Computed values

formula & symmetry & method & remark & formation energy [eV per atom] \\
\hline
Sc$_{6}$As$_{2}$SeS & Pm & r2SCAN+rVV10 & doubtful: it includes the strain energy of another functional's geometry & -1.4 \\
In$_{2}$ZnN & Cmcm & PET-MAD-S 1.6 (machine-learned potential) & - & 0.2 \\
Hf$_{2}$Ta$_{6}$Si$_{3}$Ge & C2 & SevenNet-0 (machine-learned potential) & - & -0.6 \\
Fe$_{5}$S$_{4}$ & I4/m & MACE-MPA-0 (machine-learned potential) & - & -0.3 \\
Hf$_{2}$TiSi$_{2}$ & P4/mbm & SCAN+rVV10 & - & -0.8 \\
Li$_{2}$IrSi$_{3}$ & P6$_{3}$/mmc & PBEsol & - & -0.5 \\
In5PAs2Sb2 & Imm2 & rev-vdW-DF2 & - & -0.1 \\
HfS$_{3}$ (hafnium trisulfide) & P2$_{1}$/m & HSE06 & doubtful: it includes the strain energy of another functional's geometry & -1.3 \\